Computed values

nitrogen impurity at the CSL Σ5 (210)[001] symmetric tilt boundary in fcc copper, 1 solute atom per 0.86 nm²; GGA-PBEsol (remark: the same calculation in r2SCAN missed its lab check); segregation energy from an interstitial site in bulk Cu (negative if bound) (most stable site) -0.75 eV